Computed values

compound  space group  system  functional  mass per unit volume [g cm⁻³]  cohesive energy per atom [eV per atom]
CeCdF6  No. 11  no spin  r²SCAN  5.97  4.72